Calculated properties

m-HfO2(010) between two Mo(110) contacts (5.6 extra O/nm²), O vacancy (4.4 Å into the monoclinic HfO2(010) from the electrode's outer plane; nearest its centre are Hf at 2.1 Å, Hf at 2.1 Å and Hf at 2.2 Å) in a stack
functional: PBEsol on r2SCAN geometries
remark: atoms' shifts narrowly missed their lab check; one small model of the interface
initial-state Hf 4f binding-energy shift caused by the defect (one atom 2.1 Å from the defect's centre, the lower in value of 2 sorts there): -0.26 eV
initial-state Hf 4f binding-energy shift caused by the defect (one atom 2.1 Å from the defect's centre, the higher in value of 2 sorts there): -0.04 eV
initial-state Hf 4f binding-energy shift caused by the defect (one atom 2.2 Å from the defect's centre, the lower in value of 2 sorts there): -0.25 eV
initial-state Hf 4f binding-energy shift caused by the defect (one atom 2.2 Å from the defect's centre, the higher in value of 2 sorts there): -0.14 eV
initial-state O 1s binding-energy shift caused by the defect (one atom 2.5 Å from the defect's centre, the lower in value of 2 sorts there): 0.06 eV
initial-state O 1s binding-energy shift caused by the defect (one atom 2.5 Å from the defect's centre, the higher in value of 2 sorts there): 0.21 eV

m-HfO2(001) on a-SiO2, interstitial H (charge -1; 4.2 Å into the monoclinic HfO2 from the interface; nearest its centre are H at 0.0 Å, Hf at 2.1 Å and Hf at 2.1 Å) in a stack
functional: PBEsol on HSE06 geometries
remark: atoms' shifts narrowly missed their lab check; one small model of the interface
initial-state Hf 4f binding-energy shift caused by the defect (one atom 2.1 Å from the defect's centre, the lower in value of 2 sorts there): -0.04 eV
initial-state Hf 4f binding-energy shift caused by the defect (one atom 2.1 Å from the defect's centre, the higher in value of 2 sorts there): 0.20 eV
initial-state O 1s binding-energy shift caused by the defect (one atom 2.2 Å from the defect's centre): -0.06 eV
initial-state O 1s binding-energy shift caused by the defect (mean over 2 atoms 2.3 Å from the defect's centre): -0.21 eV
initial-state O 1s binding-energy shift caused by the defect (one atom 2.6 Å from the defect's centre, the lower in value of 2 sorts there): -0.20 eV
initial-state O 1s binding-energy shift caused by the defect (one atom 2.6 Å from the defect's centre, the higher in value of 2 sorts there): -0.14 eV

m-HfO2(010) between two W(110) contacts (5.6 extra O/nm²), C on O's site (1.5 Å outside the electrode's outer plane; nearest its centre are C at 0.0 Å, W at 2.0 Å and W at 2.1 Å) in a stack
functional: PBEsol on r2SCAN geometries
remark: atoms' shifts narrowly missed their lab check; one small model of the interface
initial-state Hf 4f binding-energy shift caused by the defect (one atom 3.6 Å from the defect's centre): -0.14 eV
initial-state O 1s binding-energy shift caused by the defect (one atom 3.7 Å from the defect's centre): -0.10 eV